Computed values

[DFT (PBEsol)] SnSiO4 (Cmmm, no. 65), biaxial ε_∥ = +1.5% on (010) ≡ {110}_tet: lattice constant a = 6.374 Å, lattice constant b = 6.415 Å, lattice constant c = 3.001 Å
[DFT (PBE)] CoFe (R-3m): net magnetic moment = 2.1 μB/atom; vs measured: CoFe (ordered CsCl type, Pm-3m): saturation moment per atom = 2.5 μB (298 K, atomically ordered, approximate value)
[vdW-DF-C09] Sn3PbGe4Si4 (P1, no. 1): volume = 26 Å³/atom
[DFT (PBEsol)] SnCoO2 (R-3m, no. 166): lattice constant a = 2.969 Å, lattice constant c = 19.00 Å
[RPBE] cubic Ag2O (Pn-3m), neutral Ag vacancy, 24-atom cell, O-rich (remark: doubtful: it includes the strain energy of another functional's geometry): formation energy = 0.5 eV
[DFT (PBEsol)] orthorhombic PtSi (010), film 9.0 angstroms in thickness: work function = 5.0 eV; vs measured: PtSi (Pnma): work function = 5.4 eV (approximate mid-value of reported values)
[DFT-LDA] ScGaN2 (P3m1), (11-20) surface, 5.0 Å film (remark: doubtful: it includes the strain energy of another functional's geometry): surface energy = 1.7 J/m2
[TPSS] BaSrCuWO6 (I-4): largest spin moment on one atom = 0.628 μB